orthorhombic lanthanum iron carbide La3FeC3 in Cmcm, (001) face, 5.4 Å film / DFT (PBEsol) / magnetic moment per atom 0.1 Bohr magnetons per atom
monoclinic cadmium manganese niobium oxide Cd2MnNbO6 in C2 / DFT (PBEsol) (remark: not the ground state) / magnetic moment per atom 0.4 Bohr magnetons per atom
rhombohedral niobium vanadium telluride NbV3Te8 in R-3m, free-standing 2D crystal, 2 layers / rVV10 / magnetic moment per atom 0.3 Bohr magnetons per atom
Ru2Co2NiAl5 in Amm2, (010) surface, 6.1 Å film / r2SCAN meta-GGA / magnetic moment per atom 0.2 Bohr magnetons per atom